Computed values

Within r2SCAN with HSE06 band edges, interstitial H in SrCaSi (space group Pnma) (remark: further charges may be stable) is found to have a (+/−) charge transition level above the VBM of 0.46 eV and a (+/−) charge transition level below the CBM of 0.39 eV.
Within r2SCAN+rVV10 with HSE06 band edges, Cr on Mg's site in Cu2MgGeTe4 (space group I-42m) (in the growth that favours it most) (remark: further charges may be stable) is found to have a defect formation energy of the 0 charge state for E_F at the valence band edge of 0.90 eV, a defect formation energy of the -1 charge state for E_F at the valence band edge of 1.61 eV and a defect formation energy of the -2 charge state for E_F at the valence band edge of 3.44 eV.